DFT results

Compound, Symmetry, Theory, Screening parameter [Å⁻¹]
trigonal Mg7O6(OH)2, P-3m1, a fit to the RPA's screening (on r2SCAN's bands), 1.43
monoclinic Bi2InS4Cl, C2/m, a fit to the RPA's screening (on r2SCAN's bands), 1.26